DFT results

## bixbyite diindium trioxide
DFT-HSE06 results
formation energy: -1.63 eV per atom
experiment: formation enthalpy -927.4 kJ/mol, or -1.922 eV/atom (298 K)

## orthorhombic InCd2LiSe4 (Pmn21)
DFT-r2SCAN results
formation energy: -0.91 eV per atom

## NaCl-type thorium nitride, spin-paired calculation
DFT-r2SCAN results
formation energy: -1.73 eV per atom
experiment: ThN (cubic, Fm-3m): formation enthalpy -378.7 kJ/mol (298 K)

## tetragonal TiBaN2 (P4/nmm)
DFT-r2SCAN results
formation energy: -1.53 eV per atom

## cubic CdPdSb (F-43m)
DFT-r2SCAN results
formation energy: -0.37 eV per atom

## hexagonal InSc4N3 (P63/mmc)
DFT-PBEsol results
formation energy: -1.71 eV per atom

## monoclinic ScMn3Bi4O12 (C2)
DFT-r2SCAN results
formation energy: -1.88 eV per atom

## Hf3Ru3GeAs2 (P-62m)
DFT-r2SCAN results
formation energy: -0.86 eV per atom

## orthorhombic CoFe5 (Cmmm)
DFT-r2SCAN results
formation energy: -0.09 eV per atom

## V3Mn4Al (Im-3m)
DFT-r2SCAN results
formation energy: -0.30 eV per atom

## hexagonal manganese monoantimonide
r2SCAN+rVV10 results
formation energy: -0.24 eV per atom
experiment: formation enthalpy -27.2 kJ/mol (hexagonal, 298 K)

## trigonal Bi8Ca8NaK7Cl48 (P-3)
HSEsol results
formation energy: -1.82 eV per atom

## cubic TlHg3 (Pm-3m)
DFT-r2SCAN results
formation energy: -0.04 eV per atom

## Sr3MgZr4(AsO4)8 (Cm)
r2SCANh results
formation energy: -2.34 eV per atom

## SmMnSi2 (Cmcm)
DFT-r2SCAN results
formation energy: -0.66 eV per atom

## RbBaPS4 (Pnma)
r2SCAN+rVV10 results
formation energy: -1.43 eV per atom